Ca6MoWO12 (R-3) (+3% uniaxial strain along [11-20]) was studied in GGA-PBEsol (remark: doubtful), where its effective mass of electrons equals 2.17 m0.
Within GGA-PBEsol, Nb2Ti2BiSb (#107) is found to have a calculated band gap of 0.00 eV.
TiCoCuZn (F-43m) was studied in HSEsol (remark: without LO-TO splitting), where its highest phonon wavenumber at q = 0 (without LO–TO splitting) equals 286 cm-1.
Within rVV10, Pb2GeI6 (R-3m) is found to have a hole effective mass (harmonic mean over directions) of 0.787 m0, a G_H of 8.18 GPa, a Young's modulus E in the Hill approximation of 21.25 GPa, an elastic stiffness coefficient c11 of 31.41 GPa and an elastic stiffness coefficient c12 of 11.32 GPa.